TASK predicts that a C vacancy with 4 N in place of 4 Si beside it near the interface of SiO2 on the polar faces of 4H-SiC (3.8 Å into the 4H-SiC from interface 1, the Si face, (0001), of 4H-SiC against SiO2) (remark: one site in one model; one charge is only metastable; includes a wider rearrangement of the stack; the same calculation in HSE06 missed its lab check) has a transition level above valence band of 4H-SiC (+4/+3) of -0.57 eV.